## Ga5As3Se3 (space group Pmm2), vacancy on the As sublattice (V_{As})
hybrid DFT (HSE06) results
remark: further charges may be stable
transition level above valence band (+1/-1): 0.63 eV
transition level below conduction band (+1/-1): 0.84 eV
transition level above valence band (-1/-2): 1.39 eV
transition level below conduction band (-1/-2): 0.08 eV

## Ti5NbPt2 (space group P-4m2), (001) surface plane, outermost layer Ti, subsurface Ti2Pt and, on the other side, outermost layer Ti2Pt, subsurface Nb
DFT (r2SCAN) results
mean surface energy: 2.36 J/m²
mean tensile surface stress averaged over directions: 2.7 N/m

## Zn0.125Mg0.875GeO3 (space group R-3), random-alloy phase
hybrid DFT (HSE06) results
calculated band gap: 5.62 eV

## ZnSiO3 ilmenite, (10-11) surface plane, outermost layer O, subsurface Si
DFT (r2SCAN) results
surface energy: 1.10 J/m2

## C4H8K2N4NiO10 (space group P21/c), (001) surface plane, outermost layer H (out of H2ON), subsurface HO, a half layer of O, a half layer of O, N, K, HON (out of H2ON) and C
r2SCAN+U+rVV10 results
surface energy: 0.46 J/m2

## Ag2BeGeSe4 (space group I-4), Se antisite on the Ge site (Se_{Ge})
r2SCAN with HSE06 band edges results
remark: further charges may be stable
unpaired electrons (charge 0): 0.00
unpaired electrons (charge -1): 1
unpaired electrons (charge -2): 0.00

## Bi2TeO6 (space group P21/c), interstitial Te (Te_{i}), chemical potential limit: equilibrium with host decomposition phases
r2SCAN with HSE06 band edges results
remark: further charges may be stable
formation energy with Fermi level at valence band top (charge +4): -4.29 eV
formation energy with Fermi level at valence band top (charge +3): -1.71 eV
formation energy with Fermi level at valence band top (charge +2): -0.01 eV
formation energy with Fermi level at valence band top (charge +1): 2.65 eV
formation energy with Fermi level at valence band top (charge 0): 5.54 eV
formation energy with Fermi level at valence band top (charge -1): 9.55 eV

## ordered In1.5Ga0.5O3 (space group Ia-3), (110) surface plane, outermost layer InO2, subsurface O, from the bulk band edges
DFT (r2SCAN) results
ionization energy: 6.73 eV

## InGaZnO4 (space group P2/m), N–vacancy complex (N_{O}–V_{Ga}), ordered alloy structure
PBE0 results
remark: v_Ga can rearrange into a lower defect
binding energy (positive if they attract) (N_O(0) + v_Ga(-3) → N_O–v_Ga(-3)): -0.21 eV

## Cu2HgGeSeS3 (space group Cm), vacancy on the Ge sublattice (V_{Ge}), in the growth regime where the defect forms most readily
r2SCAN with HSE06 band edges results
formation energy with Fermi level at valence band top (charge +2): 2.65 eV
formation energy with Fermi level at valence band top (charge -2): 4.75 eV
formation energy with Fermi level at valence band top (charge -3): 6.11 eV
formation energy with Fermi level at valence band top (charge -4): 6.98 eV

## Ge, Cl migration by the interstitial mechanism, diamond-cubic, charge +1
CCSD(T) embedded in RPA+ results
remark: The program warned of gap_may_close; The program warned of embedding_orbital_count_uncertain and gap_may_close; not checked against measurements
migration barrier (in all three dimensions): 1.81 eV

## zinc blende CdTe (space group F-43m), P–P complex (P_{Te}–P_{Te})
hybrid DFT (HSE06) results
remark: the host may rearrange around P_Te(+1)
binding energy (positive if they attract) (P_Te(+1) + P_Te(+1) → P_Te–P_Te(+2)): 0.97 eV

## β-Ca3N2, Si incorporated on the N sublattice (Si_{N})
hybrid DFT (HSE06) results
transition level above valence band (0/-1): 1.13 eV
transition level below conduction band (0/-1): 0.59 eV

## Ag6SiO4(SeO4) (space group I41/amd), Cl on O's site, site 16h at 0 0.06 0.82, in equilibrium with the phases into which the crystal would decompose
r2SCAN with HSE06 band edges results
formation energy with Fermi level at valence band top (charge +1): 1.81 eV
formation energy with Fermi level at valence band top (charge 0): 2.47 eV

## SbOF3 (space group P-1), (001) surface, ending in F over F
r2SCAN+rVV10 results
calculated gap at face: 3.66 eV

## La6FeGe2S14 (space group P3), (10-10) surface plane, outermost layer S, subsurface S, La, GeS, LaS, S, La, S, S and Fe, from the bulk band edges
DFT (r2SCAN) results
electron affinity: 4.16 eV

## Cu0.492Pt0.508 (space group Fm-3m), random alloy
DFT (r2SCAN) results
volume: 13.6 Å³/atom

## Zn3Sn2O7 (space group Cmc21), (100) surface, ending in ZnO over O, from the bulk band edges
hybrid DFT (HSE06) results
electron affinity: 4.46 eV

## Gd2WO6 (space group P212121), neutral vacancy on the W sublattice (V_{W}), tungsten-rich environment
DFT (r2SCAN) results
unrelaxed formation energy: 18.82 eV
change of net moment: 2 μB

## La21Fe8C12Bi7 (space group Fm-3m), (100) surface plane, outermost layer 2 C, subsurface 4 La and, on the other side, outermost layer La5Bi5, subsurface 2 C
DFT (r2SCAN) results
mean surface energy: 0.82 J/m²
mean tensile surface stress averaged over directions: 1.0 N/m

## NiGaV3Se8 (space group R3m), (01-12) surface plane, outermost layer 2 Se, subsurface NiSe2 and, on the other side, outermost layer 4 Se, subsurface 2 V
DFT (r2SCAN) results
mean surface energy: 0.29 J/m²
mean tensile surface stress averaged over directions: 1.1 N/m

## zincospiroffite (Zn2Te3O8), Sb incorporated on the Te sublattice (Sb_{Te}), 8f (0.14, 0.2, 0.05), growth conditions giving the lowest defect formation energy
r2SCAN with HSE06 band edges results
formation energy with Fermi level at valence band top (charge +1): -0.05 eV
formation energy with Fermi level at valence band top (charge 0): 1.45 eV
formation energy with Fermi level at valence band top (charge -1): 3.03 eV

## zinc blende InAs, Mo interstitial (Mo_{i}), in the growth regime where the defect forms most readily
r2SCAN+rVV10 with HSE06 band edges results
remark: further charges may be stable
formation energy with Fermi level in mid gap: 3.12 eV

## Ag3NbS4 (space group P-43m), Nb antisite on the Ag site (Nb_{Ag})
hybrid DFT (HSE06) results
transition level above valence band (+1/0): 0.81 eV
transition level below conduction band (+1/0): 1.75 eV
transition level above valence band (0/-1): 2.29 eV
transition level below conduction band (0/-1): 0.27 eV

## quartz (SiO2) (space group P3221), Hf–H complex (Hf_{Si}–H_{i})
hybrid DFT (HSE06) results
transition level above valence band (+1/-1): 4.87 eV
transition level below conduction band (+1/-1): 2.91 eV

## Er2Ge2O7 (space group P41212), vacancy on the O sublattice (V_{O}), 8b (0.03, 0.08, 0.87)
r2SCAN with HSE06 band edges results
remark: further charges may be stable
zero phonon line (hole capture at charge +1): 3.02 eV
relaxation energy (hole capture at charge +1): 2.39 eV
mean phonon energy (hole capture at charge +1): 30 meV
lower bound on the Huang Rhys factor (hole capture at charge +1): 79.8
classical barrier to nonradiative capture (hole capture at charge +1): 0.04 eV

## K2Pd3S4 (space group Fddd), (001) surface plane, outermost layer K, subsurface 2 S, from the bulk band edges
hybrid DFT (HSE06) results
ionization energy: 4.52 eV

## rutile SnO2, N–vacancy complex (N_{O}–V_{O})
hybrid DFT (HSE06) results
remark: N_O–v_O(+6) may not be converged; the host may rearrange around N_O–v_O(+6)
net spin moment (charge +6): 1 μB

## ullmannite-type IrSbSe, H interstitial (H_{i})
r2SCAN with HSE06 band edges results
zero phonon line (hole capture at charge -1): 1.21 eV
relaxation energy (hole capture at charge -1): 0.36 eV
mean phonon energy (hole capture at charge -1): 124 meV
classical barrier to nonradiative capture (hole capture at charge -1): 0.51 eV
emission peak if radiative (hole capture at charge -1): 0.85 eV
emission width at 300 K (hole capture at charge -1): 0.50 eV

## A15 Nb3Te, (111) surface plane, outermost layer a half layer of Nb, subsurface Te
DFT (r2SCAN) results
work function: 3.65 eV

## Ca2AuN (space group Cmcm), (010) surface plane, outermost layer Au, subsurface Ca
DFT (r2SCAN) results
work function: 3.99 eV

## diamond cubic Si (space group Fd-3m), interstitial H next to interstitial O
hybrid DFT (HSE06) results
binding energy (positive if they attract) (Fermi level at the valence band's top): 0.32 eV
binding energy (positive if they attract) (Fermi level at mid-gap): 0.32 eV
binding energy (positive if they attract) (Fermi level at the conduction band's bottom): 0.49 eV
binding energy (positive if they attract) (between neutral defects): 0.30 eV